First-principles data

YAgSnTe3 (Cmcm), 119Sn Mössbauer spectrum | r2SCAN+rVV10 | isomer shift against CaSnO3 or SnO2 (Sn): 3.75 mm/s | quadrupole splitting (Sn): 0.38 mm/s | field gradient Vzz (Sn): -4.55 ×10²¹ V/m² | field gradient's asymmetry (Sn): 0.04
Rb2PdSnBr6 (Fm-3m), 119Sn Mössbauer spectrum | r2SCAN+rVV10 | isomer shift against CaSnO3 or SnO2 (Sn): 3.19 mm/s | quadrupole splitting (Sn): 0.16 mm/s | field gradient Vzz (Sn): -1.92 ×10²¹ V/m² | field gradient's asymmetry (Sn): 0.00
Ba4SnP (P4/mmm), 119Sn Mössbauer spectrum | DFT (r2SCAN) | isomer shift against CaSnO3 or SnO2 (Sn): 1.88 mm/s | quadrupole splitting (Sn): 0.03 mm/s | field gradient Vzz (Sn): -0.33 ×10²¹ V/m² | field gradient's asymmetry (Sn): 0.00
Ga1 La1 Sn2 (P4/mmm), recoil-free γ-ray resonance absorption by tin-119 | DFT (r2SCAN) | isomer shift against CaSnO3 or SnO2 (Sn): 2.36 mm/s | quadrupole splitting (Sn): -1.40 mm/s | field gradient Vzz (Sn): 15.9 ×10²¹ V/m² | field gradient's asymmetry (Sn): 0.62